Computed values

* otherwise H-covered Si(110), band of the symmetric Ge-H stretch of GeH3 bonded to Si (one mode per cell) at the reacting site after the step GeH4(g) → GeH3* + H* (at two bonded surface atoms (bare Si and bare Si)), 1.3 nm² cell: rev-vdW-DF2 (remark: not checked against measurements; the product may have lower forms) infrared band strength per cell for out-of-plane polarisation 40 km/mol
* amorphous SiO2 with 4.1 OH per nm², band of the bend of OH bonded to Si (the highest in wavenumber of 4 such; one mode per cell) at the reacting site before the step O-H* + HfCl4 → O-HfCl3* + HCl, 1.5 nm² cell: rev-vdW-DF2 (remark: not checked against measurements; one small patch, and a learned potential made the glass) infrared band strength per cell for out-of-plane polarisation 12 km/mol